Simulation summary

When GeZn$_{2}$Zr in P4/mmm is calculated with SevenNet-0 (machine-learned potential), the bulk modulus B$_{0}$ is 113 GPa. We ran PET-OMAD-S (machine-learned potential) on Li$_{2}$ScSe$_{4}$Ta in P2/m (remark: without LO-TO splitting) and found that its highest phonon wavenumber at q = 0 (without LO–TO splitting) is 335 cm⁻¹.